First-principles data

With DFT-r2SCAN, we obtain for the Al_In–Hf_In pair in bixbyite indium sesquioxide (Ia-3, No. 206) (charge +1, on the In site with 6 O at 2.18 Å and the In site with 6 O at 2.13 to 2.23 Å) (remark: such values missed their lab check, which had only other elements) an initial-state In 3d binding-energy shift from the perfect crystal (one atom 2.7 Å from the defect's centre) of 0.41 eV, an initial-state In 3d binding-energy shift from the perfect crystal (one atom 3.8 Å from the defect's centre) of 0.29 eV, an initial-state In 3d binding-energy shift from the perfect crystal (one atom 3.9 Å from the defect's centre) of 0.47 eV, an initial-state In 3d binding-energy shift from the perfect crystal (one atom 4.5 Å from the defect's centre) of 0.24 eV, an initial-state In 3d binding-energy shift from the perfect crystal (one atom 4.6 Å from the defect's centre) of 0.24 eV and an initial-state In 3d binding-energy shift from the perfect crystal (one atom 5.3 Å from the defect's centre) of 0.42 eV.